Computed values

GaAl4AsSb4 (P1); RPBE; calculated largest gap near EF 0.901 eV; calculated energy gap between occupied and unoccupied states 0.901 eV